Simulation summary

## MgZnSe2 (P3m1), Cu substituting for Zn, 1 in 9
r2SCAN results
unit cell dimension a: 4.088 Å
unit-cell parameter c: 6.747 Å
⟨dNN⟩ (dopant site, 4-fold coordination): 2.450 Å
per-atom volume change ΔV/V0: -0.437 %

## HfTiO4 (P21), neutral O vacancy (site 3 of 4), 24-atom cell, from the pure elements
MACE-MPA-0 (machine-learned potential) results
formation enthalpy: 4.93 eV

## RuWO4, (100) film, t_film ≈ 10 Å, surface ∥ parent {110}_tet, S replacing the outermost O
HSE06 results
calculated Eg: 0.00 eV

## rhombohedral HgK4P2 (R-3m, #166), (11-20) slab, 5.6-Å-thick slab
PBEsol results
electron affinity χ: 1.51 eV